Calculated properties

ZrTiN (Pmmn) / r²SCAN / calculated band gap 0.00 eV
TaW₃S₄Se₄ (Cm), Sb_{Se} center (site 1 of 4), Sb doping level: 25% / MS2 / density of states within about 0.4 eV of the Fermi level 0.239 states/eV per atom
ZrTi2TaN (P4/mmm) / HSE / calculated band gap 0.00 eV
YRh4NiGa2 (P4/mmm), neutral Rh-on-Ni antisite, 32-atom cell / r2SCAN+rVV10 / density of states within about 0.4 eV of the Fermi level 0.523 states/eV per atom / spin polarisation near the Fermi level -32.75 % / net spin moment of the cell 6.278 μB / largest spin moment on one atom 1.046 μB
L12 TiPd₃ (Pm3̄m), Si_{Pd} center, on 1 of 24 sublattice sites / GGA-PBEsol / density of states within about 0.4 eV of the Fermi level 1.047 states/eV per atom
TiNi₈ (I4/mmm) / SOGGA (remark: doubtful: it includes the strain energy of another functional's geometry) / formation energy -0.21 eV/atom
Nb₂PdSi₂ (P4/mbm), Hf_{Nb} center, on 1 of 12 sublattice sites / OFR2 / density of states within about 0.4 eV of the Fermi level 0.540 states/eV per atom
Ti₆CuTe₂, (101̄0) thin film, thickness ≈ 12 Å, indices referred to the ordered cell, V substituted for the outermost Ti / DFT-LDA / work function 3.55 eV